Computed values

Task: estimate the r2SCAN+rVV10 result for the reaction Nb-O + HBr → Nb-Br + H-O of one molecule with one Nb-O bond in amorphous phase of Nb$_2$O$_5$ (at one 1.91 Å bond picked as typical, with the attacked Nb bonded to 5 O, and the leaving O to 2 Nb at an angle of 151° to the bond, before the molecule comes) (remark: a learned potential made the glass).
Answer: Bader atomic charge Q of the attacked niobium centre 2.70 e and Bader charge of the leaving oxygen -1.18 e